First-principles data

At the r2SCAN+rVV10 level, Sr2Au2Sb (Immm, No. 71) shows an optical absorption per unit volume of a small spherical particle in water between 400 and 700 nm of 18 μm²/μm³ and an optical absorption per unit volume of a small spherical particle in water between 700 and 1350 nm of 7.0 μm²/μm³.